formula, space group, case, functional, remark, result
C4H10N2O4, P212121, -1.5% biaxial strain in the (001) plane, EV93, doubtful, mh* (harmonic average over directions) 5.369 mₑ
Lu2NiO4, Fmmm, -, DFT (PBEsol), -, formation energy per atom -2.51 eV atom⁻¹
BaCaCu8P4, C2/m, -0.75% biaxial strain in the (100) plane, HSE06 hybrid DFT, -, average DOS within approximately ±0.4 eV of the Fermi level 0.263 states/eV per atom
Al7 As7 In1 P1, Cm, "biaxial ε∥ = -1.5%, (100) plane", HSE06 hybrid DFT, -, calculated minimum direct band gap 1.981 eV
Mo1 Pt2 Se8 V1, P2/m, -, r²SCAN+rVV10, doubtful, average DOS within approximately ±0.4 eV of the Fermi level 0.414 states/eV per atom; spin polarization near the Fermi level 51.07 %
Co1 Mo1 Ru1, Amm2, "biaxial ε∥ = -0.5%, (001) plane", r2SCAN meta-GGA, -, distance from molybdenum to the furthest atom in its first coordination sphere 2.883 Å; εzz (z normal to the (001) plane) 0.414 %
Al2 Ga6 S3 Se5, P3m1, -, r²SCAN+D3(BJ), -, me* 0.67 mₑ
AgCo5Al6, Cmmm, -, BEEF-vdW, -, average DOS within approximately ±0.4 eV of the Fermi level 0.467 states/eV per atom; spin polarization near the Fermi level 18.84 %; max. atomic spin moment ms 0.616 Bohr magnetons